Calculated properties

## a-SiO2 functionalized with OH at 4.1 groups/nm², C atom (in a molecule with no bond to the surface; bonded to 2 H, O and C) of intact adsorbed SiMe3(OEt), coverage 0.69 × 10¹⁴ cm⁻²
HSE06 ΔSCF on r2SCAN+rVV10 geometries results
remark: its lab check passed, but had no case like this; one small patch, and a learned potential made the glass; the surface is metastable, as it has a lower form
C 1s binding energy (referenced to the vacuum level of the adsorbate-free surface, calibrated to one measured line): 292.02 eV

## bcc Mo Σ11 (332)[1-10] symmetric tilt grain boundary containing Si, one solute per 0.93 nm² of boundary area
DFT (PBEsol) results
remark: only its sign in r2SCAN was checked against measurements
change in Griffith work of interfacial separation per solute atom (Rice-Wang, negative if embrittling), solute at the energetically preferred site on either fracture surface: -0.76 eV

## Ru in P6_3/mmc, free-standing (0001) nanofilm (thickness 1.07 nm), 5 atomic layers thick, [11-20] transport direction, T = 300 K
PBEsol + non-self-consistent spin-orbit coupling on rescaled r2SCAN geometries results
remark: not checked against measurements
ballistic conductance per unit width: 24.5 G₀/nm
ballistic conductance normalised to cross-sectional area: 1.79 ×10¹⁵ S/m²
(G_bal/A)/(G_bal/A)_bulk: 1.23
σ/σ_bulk (same constant τ): 1.02

## low-density amorphous InGaZnO4 (5.53 g/cm³), Zn atom (bonded to 3 O; to 4 O without the defect; 2.57 Å from the defect) at an O vacancy holding one H (charge -1; as H on metal; the missing O was bonded to 1 Ga and 2 Zn; nearest metals Ga at 1.8 Å, Zn at 2.1 Å, Zn at 2.6 Å, In at 2.9 Å and Ga at 3.1 Å)
HSE06 on r2SCAN geometries results
remark: such values missed their lab check; a learned potential made the glass; the structure isn't a minimum in HSE06; it may ionize in a larger cell; metals trap two of the electrons, and in HSE06 such forms are almost never as stable as charge +1; includes a lasting rearrangement of the glass
electric quadrupole interaction constant C_Q(⁶⁷Zn): 50.3 MHz

## diamond cubic Si, diffusion of the Sb_Si-V_Si complex, path: the lowest for long-range travel, charge -1
r2SCAN meta-GGA results
remark: a rival form or path lies close; this method missed its lab check
migration volume (positive if pressure raises the barrier): -1.6 Å³
lowest slope of migration energy vs. tensile biaxial strain in the (001) plane among hop orientations: -134 meV/%
dE_m/dε for in-plane biaxial strain, (001) plane (ε > 0 in tension, max. over orientations): 85 meV/%
lowest (signed) strain coefficient of the migration energy among orientations, under uniaxial tension along [110]: -63 meV/%
maximum strain derivative of the migration barrier over orientations, uniaxial stress along [110] (tensile strain positive): 42 meV/%

## baddeleyite-type HfO2, V_Hf defect, charge -3, spin 1/2, about C1 symmetry, nucleus: O with 2 Hf at 2.05 to 2.09 Å and 1 O at 2.20 Å, with the most spin
PBEsol on HSE06 geometries results
remark: this charge is never the stable one
isotropic ¹⁷O HFCC: -26.2 MHz
uniaxial hyperfine constant b of the oxygen-17 nucleus (A∥ = a + 2b): -99.6 MHz
¹⁷O quadrupolar coupling constant C_Q: -9.99 MHz
net spin within the atom's Voronoi cell: 0.655 electrons